r2SCAN+rVV10 with HSE06 band edges predicts that N on the Te site in chalcopyrite silver aluminum telluride (at the allowed chemical potentials that minimize its formation energy) has a formation energy with Fermi level in mid gap of 2.51 eV.
r2SCAN with HSE06 band edges gives Al on Si's site in Cu2SiSe3 (space group Cc) (in the growth that favours it most) a formation energy with Fermi level in mid gap of -0.07 eV.
r2SCAN with HSE06 band edges gives an interstitial H atom in lanthanum selenite (space group Pnma, no. 62) (at the allowed chemical potentials that minimize its formation energy) a formation energy with Fermi level in mid gap of 0.92 eV.
r2SCAN+rVV10 with HSE06 band edges predicts that F on the S site in CdGaSbS (space group R3m, no. 160) (at the allowed chemical potentials that minimize its formation energy) has a formation energy with Fermi level in mid gap of 1.35 eV.